[PET-OMAD-S (machine-learned potential)] TiSi in Cmmm, (010) surface, 16.8 Å film: surface energy per unit area = 1.3 J m-2
[DFT (PBE)] ordered SnS0.4Se0.6 in R-3m, (11-20) surface plane, 4.2 Å slab: surface energy per unit area = 0.1 J m-2
[vdW-DF-cx] YInN2 in P4/mmm, (110) surface, 4.8 Å film (remark: doubtful: it includes the strain energy of another functional's geometry): surface energy per unit area = 1.2 J m-2
[DFT (PBE)] ZrO2 in P42/nmc, (100) surface, 3.6 Å film (remark: doubtful: it includes the strain energy of another functional's geometry): surface energy per unit area = 0.8 J m-2; vs lab value: ZrO2 (tetragonal, P42/nmc): mean surface energy 0.9 J/m² (nanostructure, surface enthalpy, nanocrystalline samples, area from XRD crystallite size, oxide melt solution calorimetry)
[MACE-MPA-0 (machine-learned potential)] FeB-type manganese monoboride in Pnma, (001) surface plane, 8.1 Å slab: surface energy per unit area = 3.0 J m-2
[MACE-MPA-0 (machine-learned potential)] PtTe in R-3m, (10-11) surface plane, 13.5 Å slab: surface energy per unit area = 0.7 J m-2
[PET-OMAD-S (machine-learned potential)] Pd2GeSi in Pmn21, (100) surface, 3.5 Å film: surface energy per unit area = 1.3 J m-2
[DFT (PBEsol)] B2 FeCo in Pm-3m, (110) surface plane, 4.0 Å slab: surface energy per unit area = 2.6 J m-2
[CHGNet 0.3.0 (machine-learned potential)] Co2LaGe2 in I4/mmm, (101) surface plane, 11.4 Å slab: surface energy per unit area = 0.9 J m-2
[MACE-MPA-0 (machine-learned potential)] RuTiGe in P4/nmm, (001) surface plane, 12.1 Å slab: surface energy per unit area = 1.2 J m-2
[DFT (PBE)] Zn2NbZr in Amm2, (010) surface plane, 6.3 Å slab: surface energy per unit area = 1.6 J m-2
[DFT (PBE)] Lu2Si3N4O3 in P-421m, (100) surface plane, 11.4 Å slab: surface energy per unit area = 2.4 J m-2